amorphous Ge25In18Te57 was studied in r2SCAN+rVV10 (remark: a learned potential made the glass), where its mass density equals 5.626 g/cm^3, its modulus of elasticity equals 26.784 GPa, its mean coordination number (MCN) equals 3.153, its average bond length equals 2.798 angstrom and its ΔE_form equals -0.113 eV/atom.
amorphous 37Ta2O5–41.1ZnO–21.9SiO2 (mol%) was studied in r2SCAN+rVV10 (remark: a learned potential made the glass), where its mass density equals 6.447 g/cm^3, its modulus of elasticity equals 87.348 GPa, its average cation coordination equals 5.040, its average bond length equals 1.931 angstrom and its ΔE_form equals -2.719 eV/atom.
amorphous Sb60As8S32 was studied in r2SCAN+rVV10 (remark: a learned potential made the glass), where its mass density equals 5.11 g/cm^3.
amorphous Al0.57Y0.23Si0.2O1.371N0.152 was studied in r2SCAN+rVV10 (remark: a learned potential made the glass), where its mass density equals 3.565 g/cm^3, its modulus of elasticity equals 126.547 GPa, its average cation coordination equals 4.775, its average bond length equals 1.945 angstrom and its ΔE_form equals -3.118 eV/atom.
Within a learned potential, amorphous Si0.95Y0.05O1.34N0.423 is found to have a mass density of 2.614 g/cm^3, a total atom concentration of 74.382 atoms/nm³ and a mean coordination of the cations of 4.094.
Within r2SCAN+rVV10, amorphous 21.9In2O3–43.8ZnO–20.3Ga2O3–14.1Al2O3 (mol%) (remark: a learned potential made the glass) is found to have a mass density of 5.47 g/cm^3.
Within a learned potential, amorphous 79.3SiO2–11.7La2O3–8.9TiO2 (mol%) is found to have a mass density of 3.156 g/cm^3, a total atom concentration of 66.085 atoms/nm³ and a mean coordination of the cations of 4.637.
Within r2SCAN+rVV10, amorphous 63.9Al2O3–21.3B2O3–14.8SiO2 (mol%) (remark: a learned potential made the glass) is found to have a mass density of 2.870 g/cm^3, a modulus of elasticity of 124.566 GPa, an average cation coordination of 4.230, an average bond length of 1.723 angstrom and a ΔE_form of -3.023 eV/atom.